{"compound": "trigonal Cd₃Zn₃S₄Te₂", "space_group": "P3m1", "system": "Te_S× (site 2 of 4), 36-atom host supercell, chemical potentials taken from the elemental phases", "method": "PBEsol", "ΔE_f [eV]": 0.9}